[PET-OMAD-S (machine-learned potential)] Au2K10AsP3 (P3m1, No. 156): highest zone-centre vibration of the computed cell = 326.1 cm⁻¹, energy of mixing from K5AuAs2 and K5AuP2 in the P63/mmc structure = 0.089 meV/atom
[r2SCAN meta-GGA] rock salt PbSe: formation energy = -0.67 eV per atom; vs lab value: formation enthalpy = -102.9 kJ/mol (298 K)
[r²SCAN+rVV10] InGa3N4 (P63mc), neutral Ga interstitial, 48-atom cell: net spin moment of the cell = 0.926 μB, largest spin moment on one atom = 0.101 μB
[LDA+U] Mn2SrBaO6 (P-6m2, No. 187) (remark: not the ground state; doubtful: the cell and its end members may not have kept one structure): energy of mixing from BaMnO3 and SrMnO3 in the P63/mmc structure = 13.25 meV/atom
[r²SCAN+D3(BJ)] SnSSe (Pm), sheet, 1 layer: hole mass (harmonic mean over directions) = 0.380 m_e
[PET-MAD-S 1.6 (machine-learned potential)] In2AlAs3 (Imm2), (010) surface, 18.9 Å film: surface energy = 0.60 J/m²
[PBEsol+D3] ordered Ga0.8Al0.2Sb (R3m, No. 160), (11-20) facet, slab thickness = 8.8 Å: calculated band gap = 0.68 eV; vs lab value: Ga0.8Al0.2Sb (alloy, F-43m): band gap = 0.94 eV (300 K, cast ingot, p-type 8.6e17 to 2.8e18 cm-3, optical)
[PBE+D3(BJ)] Al2Ga2InAs5 (Cm, No. 8), (010) facet, slab thickness = 4.1 Å (remark: doubtful: it includes the strain energy of another functional's geometry): surface energy = 0.68 J/m²
[GGA-PBEsol] HgPbSTe (R3m): lattice constant a = 4.797 Å, lattice constant c = 18.71 Å, density = 7.581 g/cm³, mean distance to the nearest neighbour = 2.724 Å, shortest distance between two atoms = 2.623 Å
[DFT-LDA] rock salt TiN, carbon-for-nitrogen substitution, sublattice concentration 1/16 (remark: doubtful: it includes the strain energy of another functional's geometry): substitution energy = 2.37 eV
[GGA-PBE] TiGeSi (C2/c, No. 15), (001) facet, slab thickness = 6.5 Å: surface energy = 1.68 J/m²
[GGA-PBEsol] HfTe3 (P21/m), sheet, 2 layers: density of states within about 0.2 eV of the Fermi level = 0.333 states/eV per atom
[GGA-PBEsol] CoNiAs2 (Pnnm), (001) surface, 3.6 Å film (remark: doubtful: it includes the strain energy of another functional's geometry): surface energy = 0.84 J/m²
[WC] zinc-blende CdS (F-43m), (110) surface, 18.6 Å film: calculated band gap = 1.32 eV; vs lab value: bulk CdS (zincblende, F-43m): band gap = 2.4 eV (300 K, direct)
[RPBE] Ti2HfCN2 (I4/mmm), (110) surface, 6.6 Å film (remark: doubtful: it includes the strain energy of another functional's geometry): surface energy = 1.05 J/m²
[GGA-PBE] GeSi2N4 (P2_1/m, No. 11), neutral nitrogen monovacancy (site 1 of 4), 28-atom host supercell: calculated widest gap near the Fermi level = 1.205 eV, calculated gap between filled and empty levels = 0.000 eV
[GGA-PBEsol] CdSiCS (P3m1, No. 156): formation energy = 0.05 eV per atom
[DFT-LDA] AlIn4P3As2 (R3m, No. 160), (11-20) facet, slab thickness = 6.2 Å: calculated smallest direct gap = 0.607 eV
[GGA-PBE] thortveitite-type In2Ge2O7 (C2/m, No. 12), (110) facet, slab thickness = 15.7 Å: ionization energy = 7.24 eV
[AM05] zinc blende BP, (110) facet, slab thickness = 11.2 Å: ionization energy = 5.43 eV
[DFT-LDA] WZrS4 (P-6m2, No. 187), indium-for-zirconium substitution, sublattice concentration 1/4: density of states within about 0.4 eV of the Fermi level = 0.194 states/eV per atom
[revPBE] W3TaS8 (Pmm2, No. 25): density of states within about 0.4 eV of the Fermi level = 0.216 states/eV per atom
[GGA-PBE] AlTi2C MAX phase, silicon-for-aluminum substitution, sublattice concentration 1/8: substitution energy = -0.40 eV
[GGA-PBE] fcc Cu, (111) facet, slab thickness = 6.3 Å (remark: doubtful): mean distance to the nearest neighbour = 2.548 Å, shortest distance between two atoms = 2.548 Å
[PET-MAD-S 1.6 (machine-learned potential)] MgZn2As2P4 (P-42m): formation energy = 0.02 eV per atom
[GGA-PBEsol] ordered Na2Se0.25S0.75 (Pm-3m, No. 221): density = 2.113 g/cm³, mean distance to the nearest neighbour = 2.832 Å, lattice constant a = 6.560 Å, mean distance from S to its 8 nearest neighbours = 2.827 Å, mean distance from Se to its 8 nearest neighbours = 2.881 Å
[PBE+D3(BJ)] Mo2SSeTe2 (P3m1, No. 156), antimony-for-tellurium substitution (site 1 of 2), sublattice concentration 1/8: substitution energy = 0.80 eV
[SevenNet-l3i5 (machine-learned potential)] CaSr3HF7 (Amm2, No. 38), neutral interstitial calcium, 24-atom host supercell, chemical potentials taken from the elemental phases: formation energy = 3.13 eV
[PBE+D3(BJ)] SnTa2Se6 (C2/m, No. 12): mean spacing of the layers = 5.828 Å
[DFT-LDA] Sn3SiO8 (Cmmm), neutral H interstitial, 24-atom cell, from the pure elements: formation energy = 0.24 eV
[DFT-LDA] Sn6La10ICl (P-31m, No. 162): density of states within about 0.4 eV of the Fermi level = 0.873 states/eV per atom
[r2SCAN meta-GGA] Si8GeC5Sn2 (P3m1): volume = 15.4 Å³ per atom